Simulation summary

## indium aluminum gallium arsenide (In$_{3}$Al$_{3}$Ga$_{2}$As$_{8}$) (space group No. 6)
PBEsol results
hole mass (harmonic mean over directions): 0.115 m_e

## HfGe2N4 (space group Fd-3m)
r2SCAN results
hole mass (harmonic mean over directions): 0.877 m_e
energy of mixing from Ge3N4 and Hf3N4 in the Fd-3m structure: 170.2 meV/atom

## magnesium lead oxide (Mg$_{2}$PbO$_{4}$) (space group No. 227)
PBEsol+D3(BJ) results
hole mass (harmonic mean over directions): 1.555 m_e

## tin platinum sulfide (SnPtS$_{4}$) (space group No. 10), isolated sheet, thickness of 2 layers
PBE+D3(BJ) results
hole mass (harmonic mean over directions): 0.853 m_e

## Zn$_{2}$Cd$_{3}$S$_{4}$Te (space group No. 119)
AM05 results
remark: doubtful: the gap is so narrow that the bands may be inverted
hole mass (harmonic mean over directions): 0.473 m_e

## potassium strontium arsenide (K$_{5}$Sr$_{2}$As$_{3}$) (space group No. 139)
PBEsol results
remark: doubtful: the gap is so narrow that the bands may be inverted
hole mass (harmonic mean over directions): 0.446 m_e

## Pb5S4Se (space group C2/m)
LDA results
remark: doubtful: the gap is so narrow that the bands may be inverted
hole mass (harmonic mean over directions): 0.105 m_e

## strontium calcium zinc nitride (SrCa$_{3}$Zn$_{2}$N$_{4}$) (space group No. 38)
PBEsol results
remark: doubtful
hole mass (harmonic mean over directions): 0.762 m_e

## LaY$_{3}$O$_{4}$I$_{4}$ (space group No. 107)
PBE+D3(BJ) results
remark: doubtful
hole mass (harmonic mean over directions): 0.706 m_e

## SnSb$_{2}$Te$_{4}$ (space group No. 166), isolated sheet, layer count 1
rev-vdW-DF2 results
hole mass (harmonic mean over directions): 0.172 m_e

## GaAl$_{5}$PAs$_{5}$ (space group No. 6)
PBE results
hole mass (harmonic mean over directions): 0.217 m_e

## In2ClBr (space group Amm2)
GLLB-SC results
hole mass (harmonic mean over directions): 0.356 m_e